First-principles data

WC run on ordered ZrSnS2Te1.5Se0.5, freestanding sheet (remark: doubtful: it includes the strain energy of another functional's geometry) finished: mixing enthalpy ΔH_mix with respect to ZrSnS2Se2 and ZrSnS2Te2 in the same 2D structure = 1.128 meV per atom